Task: estimate the r2SCAN result for GeSi₅C₆ (P-4m2).
Answer: Debye temperature Θ_D from the average sound velocity 1081 K

Q: What does HSE06 give for Al₆PAs₅ (R3)?
A: The Debye temperature Θ_D from the average sound velocity is 418.6 K.

Q: What does MACE-MPA-0+D3(BJ) (machine-learned potential) give for ordered In₀.₄Al₀.₆P₀.₂As₀.₈ (Imm2)?
A: The Debye temperature Θ_D from the average sound velocity is 300.6 K.

Task: estimate the PBEsol result for lithium nitridoferrate(II) (Immm).
Answer: Debye temperature Θ_D from the average sound velocity 522.3 K

Task: estimate the rigid-ion Morse (force field) result for CoCa₂O₃ (C2/m) (remark: not the ground state).
Answer: Debye temperature Θ_D from the average sound velocity 569.6 K

Q: What does PBEsol give for NiCo₃ (P4/mmm)?
A: The Debye temperature Θ_D from the average sound velocity is 532.4 K.

Task: estimate the PBEsol result for InAuPd₂ (P4/mmm).
Answer: Debye temperature Θ_D from the average sound velocity 284.5 K

Q: What does PBEsol give for BaSeBr (Immm) (fixed BaSBr cell)?
A: The Debye temperature Θ_D from the average sound velocity is 117.9 K.

Q: What does r2SCAN give for ordered TaPdGe₀.₅Si₀.₅ (Pmc2₁)?
A: The Debye temperature Θ_D from the average sound velocity is 337.1 K.

Q: What does PBEsol give for ordered AlP₀.₅Sb₀.₅ (P3m1)?
A: The Debye temperature Θ_D from the average sound velocity is 355.4 K.

Q: What does r2SCAN give for NiAs-type NbS (P63/mmc)?
A: The Debye temperature Θ_D from the average sound velocity is 527.0 K.

Q: What does PBEsol give for ZnCa₂SeO₆ (R-3)?
A: The Debye temperature Θ_D from the average sound velocity is 454.4 K.

Q: What does PBEsol give for Al₆NP₄As (P3m1)?
A: The Debye temperature Θ_D from the average sound velocity is 460.7 K.

Task: estimate the PBEsol result for WTaN₂ (Imm2).
Answer: Debye temperature Θ_D from the average sound velocity 570.8 K

Task: estimate the r2SCAN result for Nb2PdTe4 (C2/m).
Answer: Debye temperature Θ_D from the average sound velocity 213.6 K

Task: estimate the LDA result for NiAl2 (Fm-3m) (on the lattice of PdAl2).
Answer: Debye temperature Θ_D from the average sound velocity 440.9 K

Task: estimate the PBEsol result for ordered Cd₀.₈Mg₀.₂S₀.₂Te₀.₈ (R3m).
Answer: Debye temperature Θ_D from the average sound velocity 170.1 K

Q: What does LDA+SOC give for HfU₂ (P6/mmm)?
A: The Debye temperature Θ_D from the average sound velocity is 292.1 K.

Q: What does PBEsol give for RhSrO₆Br (P312)?
A: The Debye temperature Θ_D from the average sound velocity is 432.9 K.

Q: What does r2SCAN give for CoB (Pnma)?
A: The Debye temperature Θ_D from the average sound velocity is 781.5 K.
In experiments on it, the Debye temperature is 696 K (calorimetric, low-temperature specific heat).

Task: estimate the r2SCAN result for TiSc₂N₃ (Cmmm).
Answer: Debye temperature Θ_D from the average sound velocity 937.9 K

Q: What does r2SCAN give for Co₂NbZr₂ (Immm)?
A: The Debye temperature Θ_D from the average sound velocity is 308.8 K.

Task: estimate the r2SCAN result for MnNi₃La₂Ge₄ (P-4m2).
Answer: Debye temperature Θ_D from the average sound velocity 344.1 K

Q: What does PBEsol give for BaNaSeF (P4/nmm)?
A: The Debye temperature Θ_D from the average sound velocity is 249.5 K.

Task: estimate the PBEsol result for Bi₂Ca₄BaO₂ (Pmm2).
Answer: Debye temperature Θ_D from the average sound velocity 234.4 K

Task: estimate the r2SCAN result for NiSrTeO₆ (P312).
Answer: Debye temperature Θ_D from the average sound velocity 456.9 K

Q: What does PBEsol give for SnInO₃ (P-31m)?
A: The Debye temperature Θ_D from the average sound velocity is 296.9 K.

Task: estimate the r2SCAN result for Ni₃Hf (Pmmn).
Answer: Debye temperature Θ_D from the average sound velocity 365.5 K

Task: estimate the r2SCAN result for AgTi₂Zr₂ (Cmmm).
Answer: Debye temperature Θ_D from the average sound velocity 311.6 K

Task: estimate the PBEsol result for Ti3SiC (Cmcm).
Answer: Debye temperature Θ_D from the average sound velocity 696.7 K

Task: estimate the r2SCAN result for Li2CdSiSe2Te2 (Fmm2).
Answer: Debye temperature Θ_D from the average sound velocity 202.0 K

Q: What does LDA give for CdBa₃O₄ (Cmmm)?
A: The Debye temperature Θ_D from the average sound velocity is 259.1 K.